First-principles data

revTPSS predicts that vacancy-ordered double perovskite Cs2WCl6 (Fm-3m) has a mean density of states in a window of roughly ±0.2 eV centred on E_F of 1.433 states/eV per atom.

WC predicts that BaCd2Sb2 (No. 164) (remark: doubtful) has a mean density of states in a window of roughly ±0.2 eV centred on E_F of 0.048 states/eV per atom.

DFT (PBEsol) predicts that CN2Nb4Ta2 (No. 5) (under uniaxial strain of -0.5% in the [001] direction) has a mean density of states in a window of roughly ±0.2 eV centred on E_F of 0.320 states/eV per atom, an E_strained − E_unstrained of 0.408 meV atom⁻¹ and a σ (uniaxial, tension positive) of -1.913 GPa.

rev-vdW-DF2 predicts that Al2BN4Sc (No. 156) (at the lattice parameters of GaAl2BN4) (remark: doubtful) has a mean density of states in a window of roughly ±0.2 eV centred on E_F of 0.080 states/eV per atom.

r2SCAN meta-GGA predicts that Pd4Se (P-421c) (+1.5% uniaxial strain along [001]) has a mean density of states in a window of roughly ±0.2 eV centred on E_F of 0.463 states/eV per atom, an E_strained − E_unstrained of 0.837 meV atom⁻¹ and a σ (uniaxial, tension positive) of 1.052 GPa.

DFT-LDA predicts that Ni4SiGe3 (Pm) (+2% biaxial strain in the (001) plane, other dimensions held) has a mean density of states in a window of roughly ±0.2 eV centred on E_F of 0.328 states/eV per atom.

DFT (PBEsol) predicts that ReS4Zn (No. 10) has a mean density of states in a window of roughly ±0.2 eV centred on E_F of 0.460 states/eV per atom.

PW91 gives NiPdSi2 (No. 31) (biaxially strained by +1% in the (100) plane) a mean density of states in a window of roughly ±0.2 eV centred on E_F of 0.283 states/eV per atom.